{"compound": "extra Bi atom in OSG (SiCOH) with a methyl group on every Si", "system": "cell average, taking the minimum-energy configuration from each cell", "method": "DD-PBE0 on r2SCAN geometries", "remark": "not checked against measurements; the glass is a bond-switching model", "(2+/+) thermodynamic transition level above the valence band edge [eV]": 2.69, "(+/0) thermodynamic transition level above the valence band edge [eV]": 4.38, "(0/-) thermodynamic transition level above the valence band edge [eV]": 6.95}
{"compound": "the asymmetric 43.2° grain boundary (5 -8 4)/(-10 -2 1) (Σ35) in fluorite PtAl2", "method": "RPBE", "remark": "not checked against measurements; may depend on the cell's size", "interfacial energy of the grain boundary [J/m^2]": 0.79}
{"compound": "Al(CH3CH(CH2)CH3)2 adsorbed on Al/Ir-terminated IrAl(110)", "method": "rev-vdW-DF2", "remark": "this method missed its lab check", "E_form (ref. Al(s), CH4(g), H2(g)) [eV]": 2.89}
{"compound": "wurtzite GaN", "system": "F interstitial, spin magnetic moments of 1 and 0 μB in charge states 0 and -1, respectively", "method": "HISS", "remark": "one charge is never the lowest (negative U); such values missed their lab check", "vertical emission energy for recombination of a conduction band electron with the defect in charge state 0 [eV]": 0.87, "E_opt (vertical), hole photoionization to the valence band from charge 0 [eV]": 3.19}
{"compound": "the aqueous oxidation of the Si-H bond of Si(SiH3)(SnH3)(OH)-H (a cluster model of SiGeSn) by peracetic acid", "system": "3 further explicit waters, etchant at 1 mol/L, multistep oxidation", "method": "B3LYP-D4/C-PCM", "remark": "this method missed its lab check", "ΔG at 25 °C from the lower to the upper of the two points defining the ωB97M-V barrier [kJ/mol]": 89.5}
{"compound": "Ir(cyclo[CCH2CH2CHCHCH2CH2CH])(MeCp) adsorbed on Ir(111)", "method": "r2SCAN+rVV10//rev-vdW-DF2", "remark": "the same calculation in rev-vdW-DF2 missed its lab check", "E_form (ref. Ir(s), CH4(g), H2(g)) [eV]": 12.56}
{"compound": "beta-Ga2O3", "space_group": "C2/m", "system": "W on Ga's site, charge +2, spin 1/2, on the Ga site with 6 O at a mean 2.00 Å, about Cs symmetry, nucleus: Ga with 4 O at 1.82 to 1.91 Å, 3.51 Å from the atom with the most spin, mean of 2 alike", "method": "PBEsol on HSE06 geometries", "C_Q(⁶⁹Ga) [MHz]": 24.4, "net unpaired spin inside the atomic Voronoi polyhedron [electrons]": 0.001}
{"compound": "Cu2O(100) with 5.6 bridging OH/nm² (model of native copper oxide)", "system": "reaction Ru(tmm)(CO)3 → Ru(tmm)(CO)2* + CO (Ru(tmm)(CO)3 = tricarbonyl(trimethylenemethane)ruthenium) at a full inhibitor layer of acetic acid (bound by AcOH + OH* → C2H3O2* + H2O; 5.6 per nm²), in-plane cell area 1.43 nm², pressure of the gas 10 Pa", "method": "transition-state theory on HSE06-D3(BJ)//r2SCAN+rVV10", "remark": "not checked against measurements; a surface atom is drawn up, over an unknown barrier; from a constrained structure, not a true saddle; its electronic state is in doubt; the final products' energy is unknown; with estimated vibrations", "log10(r_net / s⁻¹) per site at 150 °C, competing reactions neglected": -66.2, "log10(r_net / s⁻¹) per site at 250 °C, competing reactions neglected": -53.8, "log10(r_net / s⁻¹) per site at 350 °C, competing reactions neglected": -45.3}
{"compound": "N on O's site in amorphous In-Ga-Zn oxide (In:Ga:Zn = 1:1:4)", "system": "at an O site originally bonded to Zn at 1.87 Å, Zn at 1.92 Å, Zn at 1.93 Å, In at 2.24 Å", "method": "DFT-r2SCAN", "remark": "a learned potential made the glass; not checked against measurements, and a related check on crystals missed; a single hole may be bound too weakly; one site in one model; in a larger cell the conduction band may take its electrons", "(0/-) thermodynamic transition level below the conduction band edge [eV]": 0.29, "(0/-) thermodynamic transition level above the valence band edge [eV]": 0.87}
{"compound": "NiAs-type CuSn", "space_group": "P63/mmc", "method": "r2SCAN + Boltzmann transport with electron-phonon scattering", "remark": "this method missed its lab check on Hall coefficients for a constant mean free path", "ordinary Hall coefficient for B ∥ a and ω_cτ ≪ 1 at 295 K (R_H < 0 for electrons) [×10⁻¹⁰ m³/C]": -0.251, "weak-field ordinary Hall constant at 295 K for a c-axis field (positive if hole-like) [×10⁻¹⁰ m³/C]": -0.794, "direction-averaged ordinary low-field Hall coefficient R_H at 295 K (negative for electrons) [×10⁻¹⁰ m³/C]": -0.432, "phonon-limited μ_H at 295 K (from directional averages) [cm²/(V s)]": 7.4}
{"compound": "Ag(111) bearing 3.5 terrace Cl per nm²", "system": "etch step *AgCl + *Cl → AgCl2(g) (the Ag is an adatom, and takes Cl from the terrace), 1.15 nm² slab cell", "method": "rev-vdW-DF2//r2SCAN+rVV10", "remark": "not checked against measurements; the product is barely a minimum", "energy change of the surface reaction up to the adsorbed products, without desorption [eV]": -0.01}
{"compound": "monolayer WS2", "system": "recoil ejection of S from the surface, kick 25° from the outward normal at a random open azimuth to the S atom, which has 3 S-W bonds to the surface and is outermost, 1.39 nm² cell at 0 K, one trajectory after a recoil of 6.614 eV", "method": "r2SCAN molecular dynamics", "increase in potential energy at t = 234.42 fs [eV]": 6.08}
{"compound": "HfSiO4", "space_group": "I41/amd", "system": "vacancy of Si, net spin 2 μB at charge -2 and 1 μB at charge -3", "method": "DFT-r2SCAN", "remark": "one charge is never the lowest (negative U); the spin is unsure; such values missed their lab check", "structural relaxation energy of the q = -2 state from the atomic positions of the q = -3 state [eV]": 1.04, "S (q = -2, from the q = -3 geometry)": 37, "ħΩ (charge -2, -2/-3 configuration coordinate) [meV]": 22, "structural relaxation energy of the q = -3 state from the atomic positions of the q = -2 state [eV]": 1.09, "S (q = -3, from the q = -2 geometry)": 39, "ħΩ (charge -3, -2/-3 configuration coordinate) [meV]": 22}
{"compound": "gas-phase reaction Rh(thd)(cod) + H2 → RhH(cod) + Hthd", "system": "cod: 1,5-cyclooctadiene, thd: 2,2,6,6-tetramethyl-3,5-heptanedionato", "method": "ωB97M-V//PBE0-D3(BJ)", "remark": "not checked against measurements", "ΔH(298 K) of reaction [kJ/mol]": 175.1, "ΔG (298 K, 1 bar) [kJ/mol]": 148, "ΔG (500 K, 1 bar) [kJ/mol]": 128, "ΔG (700 K, 1 bar) [kJ/mol]": 110}
{"compound": "cadmoselite (CdSe)", "system": "substitutional C on the Se site", "method": "DFT-HSE06", "luminescence band width at 300 K for capture of an electron by the defect with charge 0 [eV]": 0.37}
{"compound": "α-quartz SiO2", "space_group": "P3221", "system": "Fe on Si's site, in its lowest form at each charge", "method": "DFT-HSE06", "remark": "not checked against measurements", "charge-state +1 relaxation volume, Fermi level pinned to the valence band edge [Å³]": -5.0, "ΔV_rel (q = +1, E_F = E_C) [Å³]": 11.8}
{"compound": "monoclinic ZrO2", "space_group": "P21/c", "system": "interstitial Ga, in the lowest form on its migration path", "method": "DFT-PBEsol", "remark": "a rival form or path lies close; not checked against measurements", "charge-state +3 relaxation volume, Fermi level pinned to the valence band edge [Å³]": 7.0, "ΔV_rel (q = +3, E_F = E_C) [Å³]": 9.8}
{"compound": "freestanding (100)-oriented Hf0.5Zr0.5O2 thin film 6 cation layers thick, cut from the ferroelectric orthorhombic Pca2_1 phase", "system": "[001] polar axis, Hf and Zr on alternating atomic planes, HF adsorbed on both surfaces at 2 per 26 Å² each", "method": "r2SCAN+rVV10", "remark": "not checked against measurements", "polar displacement ratio u_mid/u_bulk (mid-film component along u_bulk) [%]": 100, "mid-film cation–anion polar displacement (in-plane magnitude) [angstrom]": 0.288, "cation off-centring towards the positive face, measured relative to the anions at the film centre [angstrom]": 0.006}
{"compound": "layered Ruddlesden-Popper perovskite Sr2TiO4", "system": "(001) thin film, +1% in-plane biaxial strain, I4/mmm, ideal Ruddlesden-Popper setting with a ≤ b", "method": "r2SCAN+rVV10", "remark": "this method missed its lab check; r2SCAN+rVV10 missed a lab check of how strain shifts anatase's soft mode", "soft-mode frequency along the a axis [cm⁻¹]": 110, "b-axis soft-mode frequency [cm⁻¹]": 110, "soft-mode frequency ω_s in the c direction [cm⁻¹]": 221, "soft-mode share of the a-axis lattice permittivity": 0.92, "soft-mode share of the b-axis lattice permittivity": 0.92, "fractional soft-mode contribution to ε_ion along c": 0.29}
{"compound": "a-InGaZnO4 (cooling rate 3 K/ps)", "system": "Zn atom (bonded to 5 O; to 4 O without the defect; 2.61 Å from the defect) at interstitial H (charge -1; as a hydroxyl; nearest metals Ga at 2.4 Å, Zn at 2.5 Å, Zn at 2.6 Å, In at 2.7 Å and In at 2.8 Å)", "method": "LAK on r2SCAN geometries", "remark": "such values missed their lab check; a learned potential made the glass; metals trap two of the electrons, and in HSE06 such forms are almost never as stable as charge +1; includes a lasting rearrangement of the glass", "zinc-67 quadrupolar coupling C_Q [MHz]": 23.9}
{"compound": "Si + Sn system (two neutral atoms in free space)", "system": "interaction energy as a fraction of the bare internuclear repulsion, lowest state identified", "method": "scalar-relativistic r2SCAN", "remark": "not checked against measurements", "Coulomb screening factor for atoms 0.7 Å apart": 0.0328, "Coulomb screening factor for atoms 0.8 Å apart": 0.0228, "Coulomb screening factor for atoms 0.9 Å apart": 0.0157, "Coulomb screening factor for atoms 1 Å apart": 0.0109, "Coulomb screening factor for atoms 1.1 Å apart": 0.00774, "Coulomb screening factor for atoms 1.2 Å apart": 0.00555}
{"compound": "the gas-phase reaction CoBr → Co + Br", "method": "a collision-limit estimate on r2SCAN-D4//PBE0-D3(BJ)", "remark": "not checked against measurements", "log10(k∞,max/s⁻¹) at 200 °C": -21.3, "log10(k∞,max/s⁻¹) at 300 °C": -15.0, "log10(k∞,max/s⁻¹) at 400 °C": -10.6}
{"compound": "amorphous multicomponent oxide with In, Ga and Zn cations in a mole ratio of 2:1:1", "system": "In atom (bonded to 5 O; 3.67 Å from the defect) at interstitial H (charge -1; as H on metal; nearest metals Zn at 1.5 Å, Ga at 2.1 Å, In at 2.6 Å, In at 3.2 Å and Ga at 3.5 Å)", "method": "HSE06 on r2SCAN geometries", "remark": "such values missed their lab check, which had only other elements; a learned potential made the glass; usually not the lowest form at this charge; the sign means little, as η is near 1", "¹¹⁵In NMR quadrupolar coupling parameter C_Q [MHz]": 173}
{"compound": "GaH + F⁻ channel of DEA to gaseous GaHF", "method": "r2SCAN-D4//ωB97X-D3(BJ)", "remark": "not checked against measurements", "thermodynamic threshold (T = 0 K) [eV]": 0.97}
{"compound": "gas-phase dissociation ReMe → Re + CH3", "method": "B2GP-PLYP-D3(BJ)//ωB97X-D3(BJ)", "remark": "not checked against measurements", "bond cleavage energy at 0 K [eV]": 2.06}
{"compound": "HfO2 (polar orthorhombic, No. 29) doped with Gd on 3.12% of cation sites and F on 1.56% of anion sites", "system": "stress-free, one Hf31GdO63F SQS, monodomain, 1 = long axis, 3 = polarization direction with fluorite as the nonpolar reference", "method": "DFT-r2SCAN", "remark": "not checked against measurements", "elastic tensor component C11 [GPa]": 378, "elastic tensor component C22 [GPa]": 410, "elastic tensor component C33 [GPa]": 402, "elastic tensor component C23 [GPa]": 133, "elastic tensor component C13 [GPa]": 110, "elastic tensor component C12 [GPa]": 146}
{"compound": "clean Ru(0001)", "system": "TiCl4 adsorbed on a full inhibitor layer of bis(dimethylamino)dimethylsilane (bound by SiMe2(NMe2)2 → SiC6H17N2* + ½ H2; 1.9 per nm²), less one molecule per cell,, in-plane cell area 1.57 nm²", "method": "transition-state theory on optB88-vdW//r2SCAN+rVV10", "remark": "not checked against measurements; with estimated vibrations", "E_a(molecular desorption, 250 °C) in the Arrhenius rate law [eV]": 3.00, "log10 of the molecular desorption rate constant in s⁻¹ at 150 °C": -18.2, "log10 of the molecular desorption rate constant in s⁻¹ at 250 °C": -11.3, "log10 of the molecular desorption rate constant in s⁻¹ at 350 °C": -6.7}
{"compound": "gas-phase oxidative addition MoCp2 + Si2H6 → Mo(SiH3)2Cp2", "method": "ωB97X-D3(BJ)", "Hirshfeld atomic charge on molybdenum in reactant 1 [e]": 0.36, "length of the Si-Si bond of the second reactant that undergoes reaction [angstrom]": 2.33, "Mayer bond order of the reactive silicon–silicon bond in reactant 2": 0.95, "reaction-site Si charge in the second reactant from Hirshfeld population analysis [e]": 0.2}
{"compound": "gaseous Al2Me6", "system": "name: trimethylaluminium dimer", "method": "PBE0-D3(BJ)//ωB97X-D3(BJ)", "remark": "not checked against measurements", "electron affinity (adiabatic, anion rearranged) [eV]": 0.45, "vertical electron detachment energy of the rearranged anion [eV]": 2.61}
{"compound": "BO/Mo(321)", "method": "r2SCAN+rVV10//rev-vdW-DF2", "remark": "the same calculation in rev-vdW-DF2 missed its lab check", "formation energy relative to BH3(g), H2O(g) and H2(g) [eV]": -3.33}
{"compound": "the aqueous conversion of [TeO(C6H4O2)(OH)3]⁻ (octahedral, singlet, ligand bound by 2 phenolic O) to [TeO(C6H5O2)(OH)4]⁻ (octahedral, singlet, ligand bound by 1 phenolic O, protonated at phenolic O)", "system": "balanced by liquid water; ligand, in any protonation state: catecholate", "method": "PBE0-D3(BJ)/SMD//B3LYP-D4 with no outer waters", "remark": "not checked against measurements", "ΔG°(25 °C) [kJ/mol]": 24.6}
{"compound": "wurtzite AlN", "space_group": "P63mc", "system": "Sc migration by the vacancy mechanism, path: the lowest for long-range travel within one plane, on Al's site, paired with a vacancy of Al, charge -3", "method": "DFT-r2SCAN", "remark": "a rival form or path lies close; not checked against measurements", "lowest eigenvalue of the saddle-point elastic dipole tensor relative to the orientation-averaged ground state (positive for lattice expansion) [eV]": -14.6, "middle principal value of the elastic dipole difference between the transition state and the orientational average of the ground state, positive for expansion [eV]": 0.7, "ΔP_max, largest principal elastic dipole of the transition state after subtracting the orientation-averaged ground-state dipole (positive for dilatation of the crystal) [eV]": 8.9}